DFT results

| Compound | System | Theory | Remark | Result |
|---|---|---|---|---|
| a-In–Ga–Zn–O with cation ratio In:Ga:Zn = 2:3:1 | Ga atom (bonded to 4 O; 3.90 Å from the defect) at an O vacancy (charge 0; the missing O was bonded to 2 Ga and 1 Zn; nearest metals Ga at 0.9 Å, Ga at 2.0 Å, Zn at 2.2 Å, Zn at 2.9 Å and Ga at 3.2 Å) | DFT (r2SCAN) | such values missed their lab check; a learned potential made the glass; includes a lasting rearrangement of the glass | quadrupole coupling C_Q of ⁷¹Ga -15.2 MHz; field-gradient asymmetry η 0.07 |
| amorphous Ga-Zn-O with Ga:Zn = 2:1 | Ga atom (bonded to 5 O; to 4 O without the defect; 3.86 Å from the defect) at an O vacancy holding one H (charge +1; as H on metal; the missing O was bonded to 3 Ga; nearest metals Ga at 1.6 Å, Ga at 2.2 Å, Ga at 2.7 Å, Zn at 3.2 Å and Ga at 3.5 Å) | LAK on r2SCAN geometries | such values missed their lab check; a learned potential made the glass | quadrupole coupling C_Q of ⁷¹Ga -8.8 MHz |
| amorphous In-Ga-O with In:Ga = 1:2 | Ga atom (bonded to 4 O at 1.80 to 1.90 Å) (the highest in coupling of 5 such), defect-free, quenched sample 6 | LAK on r2SCAN geometries | such values missed their lab check; a learned potential made the glass | quadrupole coupling C_Q of ⁷¹Ga 22.0 MHz |
| a-In–Ga–Zn–O with cation ratio In:Ga:Zn = 2:1:2 | Ga atom (bonded to 4 O; to 5 O without the defect; 2.86 Å from the defect) at interstitial H (charge +1; as a hydroxyl; nearest metals Zn at 2.3 Å, Ga at 2.5 Å, Zn at 2.5 Å, In at 2.7 Å and Ga at 2.9 Å) | HSE06 on r2SCAN geometries | such values missed their lab check; a learned potential made the glass; the sign means little, as η is near 1 | quadrupole coupling C_Q of ⁷¹Ga 15.5 MHz |
| amorphous In-Ga oxide (In:Ga = 1:5) | Ga atom (bonded to 5 O; 3.80 Å from the defect) at an O vacancy holding one H (charge +1; as H on metal; the missing O was bonded to 3 Ga; nearest metals Ga at 1.8 Å, Ga at 1.9 Å, Ga at 2.2 Å, Ga at 3.6 Å and Ga at 3.8 Å) | DFT (r2SCAN) | such values missed their lab check; a learned potential made the glass | quadrupole coupling C_Q of ⁷¹Ga -18.2 MHz; field-gradient asymmetry η 0.16 |
| amorphous In-Ga-O with In:Ga = 1:1 | Ga atom (bonded to 5 O at 1.85 to 2.06 Å), defect-free, quenched sample 8 | LAK on r2SCAN geometries | such values missed their lab check; a learned potential made the glass | quadrupole coupling C_Q of ⁷¹Ga 10.2 MHz |
| amorphous In-Ga oxide (In:Ga = 2:1) | Ga atom (bonded to 4 O; 2.73 Å from the defect) at an O vacancy (charge +2; the missing O was bonded to 2 In and 1 Ga; nearest metals Ga at 2.0 Å, In at 2.3 Å, In at 2.5 Å, Ga at 2.7 Å and In at 3.0 Å) | DFT (r2SCAN) | such values missed their lab check; a learned potential made the glass | quadrupole coupling C_Q of ⁷¹Ga 26.5 MHz; field-gradient asymmetry η 0.76 |
| amorphous Ga-Zn-O with Ga:Zn = 1:2 | Ga atom (bonded to 5 O; 3.40 Å from the defect) at an O vacancy holding one H (charge +1; as H on metal; the missing O was bonded to 4 Zn; nearest metals Zn at 1.7 Å, Zn at 2.0 Å, Zn at 2.2 Å, Zn at 2.7 Å and Zn at 3.2 Å) | HSE06 on r2SCAN geometries | such values missed their lab check; a learned potential made the glass | quadrupole coupling C_Q of ⁷¹Ga 23.6 MHz |
| a-In–Ga–Zn–O with cation ratio In:Ga:Zn = 1:4:1 | Ga atom (bonded to 4 O; 3.03 Å from the defect) at an O vacancy (charge +2; the missing O was bonded to 2 Ga and 1 Zn; nearest metals Ga at 2.1 Å, Ga at 2.4 Å, Ga at 2.8 Å, Ga at 3.0 Å and Zn at 3.2 Å) | LAK on r2SCAN geometries | such values missed their lab check; a learned potential made the glass | quadrupole coupling C_Q of ⁷¹Ga -32.3 MHz |
| amorphous In-Ga-Zn oxide (In:Ga:Zn = 3:2:1) | Ga atom (bonded to 4 O; 3.11 Å from the defect) at interstitial H (charge +1; as a hydroxyl; nearest metals Ga at 2.5 Å, In at 2.7 Å, Zn at 2.8 Å, Ga at 3.1 Å and In at 3.1 Å) | LAK on r2SCAN geometries | such values missed their lab check; a learned potential made the glass; includes a lasting rearrangement of the glass | quadrupole coupling C_Q of ⁷¹Ga 19.5 MHz |
| amorphous Ga-Zn-O with Ga:Zn = 1:1 | Ga atom (bonded to 4 O at 1.83 to 1.88 Å) (the higher in coupling of 2 such), defect-free, quenched sample 3 | r2SCAN with semicore states | such values missed their lab check; a learned potential made the glass | quadrupole coupling C_Q of ⁷¹Ga 13.7 MHz |
| a-In–Ga–Zn–O with cation ratio In:Ga:Zn = 1:1:2 | Ga atom (bonded to 5 O; to 4 O without the defect; 3.44 Å from the defect) at an O vacancy (charge +2; the missing O was bonded to 4 Zn; nearest metals Zn at 1.9 Å, Zn at 2.2 Å, Zn at 2.4 Å, Zn at 2.7 Å and Zn at 2.9 Å) | LAK on r2SCAN geometries | such values missed their lab check; a learned potential made the glass | quadrupole coupling C_Q of ⁷¹Ga -15.9 MHz |
| a-In–Ga–Zn–O with cation ratio In:Ga:Zn = 1:2:1 | Ga atom (bonded to 4 O at 1.83 to 2.00 Å), defect-free, quenched sample 6 | LAK on r2SCAN geometries | such values missed their lab check; a learned potential made the glass | quadrupole coupling C_Q of ⁷¹Ga 27.6 MHz |
| Ga2O3 with an amorphous structure | Ga atom (bonded to 4 O; 3.99 Å from the defect) at an O vacancy holding two H (charge +2; as one H on metal and a hydroxyl; the missing O was bonded to 3 Ga; nearest metals Ga at 1.8 Å, Ga at 1.9 Å, Ga at 2.3 Å, Ga at 3.0 Å and Ga at 3.7 Å) | DFT (r2SCAN) | such values missed their lab check; a learned potential made the glass; the sign means little, as η is near 1 | quadrupole coupling C_Q of ⁷¹Ga -8.2 MHz; field-gradient asymmetry η 0.92 |
| amorphous Ga-Zn-O with Ga:Zn = 5:1 | Ga atom (bonded to 4 O; to 5 O without the defect; 2.28 Å from the defect) at an O vacancy holding one H (charge +1; as H on metal; the missing O was bonded to 3 Ga; nearest metals Ga at 1.7 Å, Ga at 2.3 Å, Ga at 2.5 Å, Ga at 2.9 Å and Ga at 3.3 Å) | LAK on r2SCAN geometries | such values missed their lab check; a learned potential made the glass | quadrupole coupling C_Q of ⁷¹Ga 25.6 MHz |
| a-In–Ga–Zn–O with cation ratio In:Ga:Zn = 4:1:1 | Ga atom (bonded to 5 O; 3.98 Å from the defect) at an O vacancy (charge 0; the missing O was bonded to 2 In and 1 Ga; nearest metals Ga at 1.6 Å, In at 1.8 Å, In at 2.5 Å, In at 3.3 Å and In at 3.5 Å) | DFT (r2SCAN) | such values missed their lab check; a learned potential made the glass | quadrupole coupling C_Q of ⁷¹Ga -12.1 MHz; field-gradient asymmetry η 0.89 |